| crystal | case | functional | remark | parent-crystal ΔE vs. bulk monoclinic (P21/c) [meV per cation] |
|---|---|---|---|---|
| a free-standing (101) film of 5 cation layers cut from tetragonal (P42/nmc) HfO2 | indexed on a 3.6 × 3.6 × 5.2 Å cell, with 4 HF taken up on each face per 45 Å² cell | r2SCAN+rVV10 | not checked against measurements | 127.8 |
| freestanding (110)-oriented tetragonal ZrO2 (P42/nmc) thin film with a thickness of 6 cation layers | indexed with a = 3.6 Å, b = 3.6 Å, c = 5.2 Å, coverage of 1 NH3 per 26 Å² on each surface | LDA on r2SCAN+rVV10 geometries | not checked against measurements | 54.7 |